Simulation summary

| crystal | method | remark | result |
|---|---|---|---|
| Fm-3m Ca(100) on Cmce Bi2TeO6(010) | r2SCAN+rVV10 | this method failed a lab check: work of separation | ideal work of separation 3.33 J/m^2 |
| MoSi2N4 on PtSSe | r2SCAN+rVV10 with HSE06 band edges | - | conduction band offset ΔE_c (positive if lower in PtSSe) 0.279 eV |
| film of a-B₀.₉Hf₀.₁O₀.₉₄N₀.₄ on 4H-SiC | r2SCAN with hybrid band edges | a learned potential made the glass; this method failed a lab check: barrier for electrons | ΔE_c (B₀.₉Hf₀.₁O₀.₉₄N₀.₄ relative to 4H-SiC) 2.443 eV |
| MgSe₂(100) (Pa3̄) grown on MnO(100) (Fm3̄m) | r2SCAN+rVV10 with HSE06 band edges | - | valence band offset ΔE_v (positive if lower in MnO) -0.63 eV; conduction band offset ΔE_c (positive if lower in MnO) -0.97 eV |
| Zr₃Sr/a-HfO₂ interface | r²SCAN | a learned potential made the glass; this method failed a lab check: effective work function on HfO₂ | effective gate work function φ_m,eff 3.219 eV |
| Th(111) (Fm3̄m) on a BaZnO₂(0001) (P3₁21) substrate | r2SCAN+rVV10 | this method failed a lab check: work of separation | ideal work of separation 2.62 J/m^2 |
| Tl(0001) bonded to SnO₂(110) | r2SCAN+rVV10 | - | interface distance d_int 1.90 angstrom |
| Ir₃Ge₇(110) (Im3̄m) on a SrAg₅(101̄0) (P6/mmm) substrate | r2SCAN+rVV10 | - | ideal work of separation 2.03 J/m^2; minimum distance across the interface d_min 2.55 angstrom; work function of Ir₃Ge₇ minus that of SrAg₅ 1.57 eV |
| P4/mcc NbTe4(100) on Im-3m Fe(110) | r2SCAN+rVV10 | - | ideal work of separation 1.80 J/m^2; minimum distance across the interface d_min 2.51 angstrom; work function of NbTe₄ minus that of Fe -0.16 eV |
| Pm-3m PrCd(110) on R-3m KLaO2(10-14) | r2SCAN+rVV10 with HSE06 band edges | this method failed a lab check: a barrier's change between two metals on one substrate; 4f levels left out | n-SBH 0.94 eV; p-SBH 4.19 eV |
| Ru(0001) bonded to GaN(112̄0) | r2SCAN+rVV10 | this method failed its lab check | ideal work of separation 2.64 J/m^2; adhesion work (no more than twice the surface energy of the metal) 2.64 J/m^2; wetting angle θ 101 ° |
| CaSn0.75Ge0.25O3/PbTiO3 on SrTiO3(001) | a dielectric-dependent hybrid + SOC | - | valence band offset ΔE_v (positive if lower in PbTiO₃) -1.735 eV; computed band gap E_g of CaSn₀.₇₅Ge₀.₂₅O₃ 4.736 eV; computed band gap E_g of PbTiO₃ 2.410 eV |
| SrS₂(100) (I4/mcm) on a Ge₂Sb₂Te₅(0001) (P3̄m1) substrate | r2SCAN+rVV10 | - | ideal work of separation 0.43 J/m^2; minimum distance across the interface d_min 3.27 angstrom; interface dipole -0.13 eV |
| LaSeF(0001) (P6₃/mmc) grown on YOF(0001) (R3̄m) | r2SCAN+rVV10 with HSE06 band edges | - | valence band offset ΔE_v (positive if lower in YOF) 2.04 eV; conduction band offset ΔE_c (positive if lower in YOF) -2.17 eV |
| HfN on GaN(000-1) | r2SCAN with HSE06 band edges | this method failed its lab check | n-SBH 1.05 eV; p-SBH 2.10 eV |
| NiSi(001) (Pnma) contact on InSe(0001) (P6₃/mmc) | r2SCAN+rVV10 with HSE06 band edges | this method failed a lab check: a barrier's change between two metals on one substrate | n-SBH -0.26 eV; p-SBH 1.38 eV |